Calculated properties

| formula | symmetry | method | Drude plasma frequency [eV] | root-mean-square Fermi velocity [×10⁵ m/s] | ρ_0 × λ [×10⁻¹⁶ Ω m²] | minimum plasma frequency [eV] | ħω_p (max) [eV] | resistivity–mean free path product along the best axis [×10⁻¹⁶ Ω m²] |
|---|---|---|---|---|---|---|---|---|
| V2Mo2Al3 | R-3m | r²SCAN | 3.26 | 2.55 | 13.5 | 2.65 | 3.53 | 11.3 |
| Ti3Mn2Si3 | Cmcm | r²SCAN | 1.80 | 1.57 | 26.9 | 1.51 | 2.24 | 18.2 |
| Mg2AlSn | I4/mmm | r²SCAN | 8.86 | 13.4 | 8.69 | 7.70 | 9.38 | 7.98 |
| Ac2Sc2Ge2C | I4/mmm | r²SCAN | 1.31 | 4.83 | 147 | 1.25 | 1.34 | 143 |
| Y2NiAg | P21/m | r²SCAN | 3.64 | 4.28 | 16.9 | 2.87 | 4.18 | 13.1 |
| ScCrB4 | Pbam | r²SCAN | 0.78 | 2.35 | 195 | 0.67 | 0.85 | 162 |
| Ag3PuF8 | C2/m | r²SCAN+U | 0.42 | 0.51 | 153 | 0.24 | 0.59 | 79.5 |
| Tl2AgHg2Br8 | C2/m | r²SCAN+rVV10 | 1.31 | 3.78 | 108 | 0.06 | 2.27 | 36.1 |